Calculated properties

crystal	symmetry	system	method	remark	γ_surf [J/m^2]
Re3P7(110) surface	No. 229	-	r²SCAN	-	1.2
PaRu3	Pm-3m	(111) surface	GGA-PBE	-	1.9
KHf8Os6Au4(001) surface	No. 123	-	r²SCAN	-	0.3
BaAcTl2(110) surface	No. 225	-	r2SCAN+rVV10	-	0.6
CuHg3Te4(100) surface	No. 215	-	GGA-PBE	-	0.2
Mo2N (dimolybdenum nitride)	No. 141	(101) surface plane	r²SCAN	-	2.3
LiIrAl2	Fm-3m	(110) surface	GGA-PBE	-	1.4
MgAgAs-type LuNiSb(111) surface	-	nonmagnetic calculation	r2SCAN+rVV10	may be polar	1.9
CaCuSi(0001) surface	No. 194	-	r²SCAN	-	1.2
Sc3SnN(110) surface	No. 221	-	r²SCAN	-	1.5
Mg2CoNi2Si(001) surface	No. 12	-	r²SCAN	-	1.9
ThRu2Ge2(001) surface	No. 139	-	r²SCAN	-	1.3